* NiMnF6 (space group R-3, rhombohedral), 300 K: r²SCAN+U frequency below which phonons contribute 50% of κ_L in 100 nm grains 82 cm⁻¹, frequency below which phonons contribute 90% of κ_L in 100 nm grains 199 cm⁻¹
* NiPt(BO3)2 (space group R-3, rhombohedral), 300 K: r²SCAN+U frequency below which phonons contribute 50% of κ_L in 100 nm grains 117 cm⁻¹, frequency below which phonons contribute 90% of κ_L in 100 nm grains 271 cm⁻¹